Simulation summary

1. Hg2SSe in P3m1, I substituting for Se, 1 in 9: PBE (remark: doubtful: it includes the strain energy of another functional's geometry) energy of substitution -0.07 eV
2. NbMoCo4 in F-43m, no. 216, Ta-on-Nb substitution, site fraction 1/4: PBE (remark: doubtful: it includes the strain energy of another functional's geometry) energy of substitution -0.18 eV
3. CdHgSe2 in P3m1, Ga substituting for Cd, 1 in 9: PBE (remark: doubtful: it includes the strain energy of another functional's geometry) energy of substitution 0.51 eV
4. CdPbSTe in R3m, no. 160, Bi-on-Pb substitution, site fraction 1/7: r2SCAN (remark: doubtful) energy of substitution 0.89 eV
5. InScGaAlO6 in R3, no. 146, Pb-on-In substitution, site fraction 1/4: MACE-MPA-0 (machine-learned potential) energy of substitution 2.31 eV
6. CsKH2F4 in I422, no. 97, Ba-on-K substitution, site fraction 1/4: PBEsol energy of substitution 0.64 eV
7. Ru3RhAl4 in Im-3m, no. 229, Cu-on-Rh substitution, site fraction 1/4: MACE-MPA-0 (machine-learned potential) energy of substitution 1.35 eV
8. rock salt TaC in Fm-3m, no. 225, B-on-C substitution, site fraction 1/16: PBE energy of substitution 0.14 eV
9. theta-Al2O3, Cl-on-O substitution (site 2 of 3), site fraction 1/18: PBE+D3(BJ) (remark: doubtful: it includes the strain energy of another functional's geometry) energy of substitution 7.31 eV
10. NaTlO2 in R-3m, no. 166, Cl-on-O substitution, site fraction 1/14: PBE energy of substitution 0.90 eV
11. NbWS4 in R3m, no. 160, Sb-on-Nb substitution, site fraction 1/4: PBE+D3(BJ) energy of substitution 4.79 eV
12. hexagonal HfB2, C-on-B substitution, site fraction 1/16: MACE-MPA-0 (machine-learned potential) energy of substitution 1.82 eV
13. ScNbCo2Sb2 in R3m, no. 160, Hf-on-Sc substitution, site fraction 1/4: LDA energy of substitution 0.92 eV
14. Ge7Si in R3, no. 146, As-on-Si substitution, site fraction 1/4: LDA energy of substitution 0.06 eV
15. Pb2HfTiO6 in P4mm, no. 99, Sb-on-Pb substitution, site fraction 1/8: optB88-vdW (remark: doubtful: it includes the strain energy of another functional's geometry) energy of substitution 1.93 eV
16. α-Sn in Fd-3m, As substituting for Sn, 1 in 32: r2SCAN (remark: doubtful) energy of substitution 0.36 eV
17. TaSn2S5Se in P3m1, Br substituting for S (site 4 of 5), 1 in 20: PBE+D3(BJ) energy of substitution -0.12 eV
18. AgTa2Sb3 in P-4m2, Pt substituting for Ag, 1 in 4: SevenNet-l3i5 (machine-learned potential) energy of substitution -1.30 eV
19. LiFeP in P4/nmm, no. 129, Cu-on-Fe substitution, site fraction 1/8: vdW-DF (remark: doubtful: it includes the strain energy of another functional's geometry) energy of substitution 0.74 eV
20. PbSnSeTe in R3m, no. 160, Br-on-Te substitution, site fraction 1/7: PET-OMat-S (machine-learned potential) energy of substitution -0.56 eV
21. FePt2Ni in P4/mmm, Pd substituting for Ni, 1 in 8: SevenNet-l3i5 (machine-learned potential) (remark: not the ground state) energy of substitution 0.07 eV
22. Pb3SSe2 in I4/mmm, no. 139, P-on-Se substitution, site fraction 1/10: vdW-DF-C09 (remark: doubtful: it includes the strain energy of another functional's geometry) energy of substitution 1.92 eV
23. GaN, Al-on-Ga substitution, site fraction 1/24: r²SCAN+rVV10 energy of substitution -1.91 eV
24. In3P2Sb in P3m1, no. 156, Ge-on-Sb substitution, biaxial ε_∥ = +2% in (0001) ({111} in cubic indices), 1/4 substitution: PBEsol (remark: doubtful) energy of substitution 0.55 eV